Formula	Space group	Case	Functional	Remark	Lowest optical phonon at the zone centre (negative if imaginary) [cm⁻¹]
B3PAsSb	P3m1	-	DFT-PBE	-	102.7
CoCu	P4/nmm	-	DFT-PBEsol	-	143.6
wurtzite GaAs	P63mc	P = 2 GPa	bond-order (force field)	-	93.04
Fe2CoPtB2	Cm	-	SevenNet-0 (machine-learned potential)	-	90.29
CdHg2Se3	Imm2	-	MACE-MPA-0 (machine-learned potential)	-	24.24
ordered W0.25Mo0.75	P2/m	-	EAM (force field)	-	144.5
MgMnSeTe	Pmm2	-	DFT (LDA)	not the ground state	52.07
TiNbAl6	Cmmm	uniaxial strain ε = -1.5% along [100]	PET-OMat-S (machine-learned potential)	-	148.8
ordered In0.5Ga0.5Se	-	two-dimensional crystal, +1.5% equibiaxial in-plane strain	DFT-r2SCAN	-	46.17
SrCd2CO	P3m1	-	SevenNet-l3i5 (machine-learned potential)	-	37.36
α-Ti	P63/mmc	uniaxial strain ε = +0.5% along [1-100]	DFT-PBE	-	132.7
Cu2O	Pn-3m	-	PBEsol+D3(BJ)	-	59.29